DFT results

At the BSE on r2SCAN level, rhombohedral Y3ScO6 (space group R-3, no. 148) shows a X-ray linear dichroism (XLD) at the oxygen K edge of 2.25 Mb and an energy of the first O K-edge peak below the conduction band minimum (BSE) of 1.0 eV.
At the Boltzmann equation in r2SCAN+rVV10 level, tetragonal CuAlTe2 (space group I-42d, no. 122) shows an off-diagonal fraction κOD/κL at 300 K (BTE, r2SCAN) of 1.00 %, a max-to-min anisotropy ratio of the phonon thermal conductivity at 300 K from r²SCAN BTE calculations of 1.04, a lowest directional κL at 300 K (r2SCAN, phonon BTE) of 10.69 W m⁻¹ K⁻¹, a r2SCAN Boltzmann-equation mean phonon linewidth relative to frequency at 300 K of 0.95 %, a Tr(κL)/3 at 300 K from DFT (r2SCAN) and the Boltzmann transport equation of 10.97 W m⁻¹ K⁻¹ and an average lattice thermal conductivity at 300 K for a grain size of 20 nm (r2SCAN+rVV10) of 2.25 W m⁻¹ K⁻¹. Measurements on it find a thermal conductivity of 0.032 W/(cm K) (chalcopyrite).
At the HSE level, orthorhombic ordered ZnSn0.5Si0.5N2 (space group Pmn2_1, no. 31) shows a calculated lowest direct bandgap of 2.56 eV and a calculated band gap in the presence of spin-orbit coupling of 2.56 eV.
According to r2SCAN+DMFT at 600 K with J = 0.6 eV and a fixed double counting, paramagnetic, with an assumed rate for phonons, L12 FeNi3 (space group Pm-3m, no. 221) (j: 0.6, double counting: fixed, bands: r2scan, kelvin: 600) has a paramagnetic-state electrical resistivity at 600 K from dynamical mean-field theory of 73 micro-ohm cm and a S(600 K) from paramagnetic DMFT of 1 uV/K.